First-principles data

Within ωB97M-V/SMD//B3LYP-D4, the third saddle point on the aqueous path for Si-N bond breaking in Si(CH$_3$)(NH$_2$)$_2$-NHSiH$_3$ (cluster model for SiCN) by H$_3$PO$_4$ and H$_3$O⁺ (3 further explicit waters, etchant at 1 mol/L, its parts already together, associative path; at this point: Si-N breaks) is found to have a Wiberg index of the scissile Si–N bond to the leaving group of 0.05, an intrinsic atomic orbital (IAO) charge on the Si center of 1.78 e and a charge of the departing N atom in the intrinsic atomic orbital basis of -1.03 e.

Within rev-vdW-DF2, outward migration of fluorine at the aluminum-terminated θ-CuAl$_2$(001) surface (fluorine at 1.4 atoms/nm², resurfacing from the most favorable site at most 2.15 Å deep to the most favorable surface site) (remark: not checked against measurements) is found to have a ZPE-uncorrected overall barrier of 0.75 eV, a zero-point vibrational energy (ZPVE) correction to the barrier height of -0.03 eV and a rate prefactor ν at 300 °C of 9.6e+12 s⁻¹.

H$_2$ adsorbate on Ru(10$\bar{1}$5) predosed with 3.0 tmm per square nanometre (1.35 nm² cell, tmm: trimethylenemethane) was studied in rev-vdW-DF2 (remark: the search may have missed a lower arrangement of the layer), where its total net Bader charge summed over the adsorbate atoms equals -0.07 e, its Δφ on adsorption equals 0.02 eV and its maximum harmonic vibrational wavenumber of the adsorbate equals 2190 cm⁻¹.

A surface Al atom (bonded to 5 O, and to N of the adsorbate; 1.6 Å below the adsorbate-free surface's top heavy atom) beside intact adsorbed aniline on hydroxylated α-Al$_2$O$_3$(1$\bar{1}$02) surface with 4.1 terminal and 4.1 bridging OH groups per nm² (surface coverage 0.82 nm⁻²) was studied in r2SCAN ΔSCF on r2SCAN+rVV10 geometries, where its aluminum 2p3/2 core-electron binding energy shift (ΔCEBE) from the same level in the substrate equals 0.04 eV, its Al 2p3/2 CLS in the initial-state approximation, relative to the substrate peak equals 0.02 eV and its Al 2p3/2 core-level shift from the substrate line (final-state part only) equals 0.02 eV.

Within DFT (r2SCAN), Cd incorporated on the In sublattice complexed with C incorporated on the P sublattice (Cd$_\text{In}$–C$_\text{P}$) in cubic indium(III) phosphide in F$\bar{4}$3m (charge -1, C3v symmetry, atom: the defect's C, with 3 In and 1 Cd as neighbours) (remark: a nearby empty level may soften the modes too much; may depend on the cell's size and k-points) is found to have a largest principal self-force constant with all other atoms frozen of 11.9 eV/Å², an on-site IFC (intermediate axis, other atoms fixed) of 11.9 eV/Å² and a smallest eigenvalue of the on-site force-constant matrix with all other atoms held fixed of 4.41 eV/Å².

O diffusion along the bcc-Mo Σ13 (431)[$\bar{1}$11] symmetrical tilt grain boundary was studied in RPBE (remark: the same calculation in r2SCAN missed its lab check; the path in the bulk is nearly flat, and its top is unsure), where its activation energy in the easiest direction minus the bulk value equals 0.62 eV.

A Ga atom (bonded to 4 O; 3.14 Å from the defect) at an O vacancy (charge 0; the missing O was bonded to 3 Ga; nearest metals Ga at 1.5 Å, Ga at 1.9 Å, Ga at 2.2 Å, Ga at 3.1 Å and Zn at 3.4 Å) in amorphous ternary oxide containing gallium and zinc in a mole ratio of 2 to 1 was studied in DFT (r2SCAN) (remark: not checked against measurements; a learned potential made the glass; includes a lasting rearrangement of the glass; with the core hole its sign may differ), where its initial-state Ga 1s core-level binding energy shift relative to the Ga average in the defect-free film equals -0.19 eV and its initial-state Ga 1s core-level binding energy shift relative to the same atom in the defect-free structure equals -0.28 eV.

Nb incorporated on the Al sublattice (Nb$_\text{Al}$) in aluminum antimonide in F$\bar{4}$3m was studied in DD-RSH-CAM, where its zero-phonon line for hole capture in charge state -1 equals 1.35 eV, its Franck–Condon relaxation energy on hole trapping by the -1 charge state equals 0.75 eV, its luminescence peak if a centre of charge -1 captures a hole radiatively equals 0.59 eV and its PL band width W(300 K) for hole capture by the -1 state equals 0.47 eV.

Within ωB97M-V//ωB97X-D3(BJ), the exchange reaction ZrF$_4$(g) + SiH(CH$_3$)$_3$(g) → ZrHF$_3$(g) + SiF(CH$_3$)$_3$(g) (remark: not checked against measurements) is found to have an activation enthalpy at 298 K relative to the separated reactants on the singlet surface of 77.2 kJ mol⁻¹.

NO on S's site in free-standing monolayer 1T-SnS2 was studied in r2SCAN+rVV10 (remark: such values missed their lab check), where its (0/-) defect level above the top of the valence band equals 1.42 eV, its (0/-) defect level below the bottom of the conduction band equals 0.54 eV and its (0/-1) charge transition level relative to the vacuum level equals -5.70 eV.

A Zn atom (bonded to 4 O; 3.99 Å from the defect) at an O vacancy holding one H (charge -1; as H on metal; the missing O was bonded to 1 In, 1 Ga and 1 Zn; nearest metals Ga at 1.6 Å, Zn at 1.7 Å, In at 2.5 Å, Zn at 3.2 Å and Ga at 3.2 Å) in amorphous In-Ga-Zn oxide (In:Ga:Zn = 1:2:1) was studied in HSE06 on r2SCAN geometries (remark: such values missed their lab check; a learned potential made the glass; metals trap two of the electrons, and in HSE06 such forms are almost never as stable as charge +1), where its ⁶⁷Zn quadrupolar coupling constant C_Q equals -21.7 MHz.

Within r2SCAN on r2SCAN+rVV10 geometries, a Hf atom (in Cl3Hf; bonded to 3 Cl, and to 3 Ta of the surface) of the adsorbed product of the step HfCl4 → HfCl3* + Cl* on adsorbate-free Ta (110) facet (surface coverage 0.81 nm⁻²) (remark: the product may have lower forms) is found to have a Bader atomic charge q(Hf) in the electronic ground state of 1.30 e, a Bader charge of Hf with the core hole (hole charge included) of 0.81 e and an increase in the adsorbate's Bader electron population with the core hole (an overestimate of the charge transfer) of 1.38.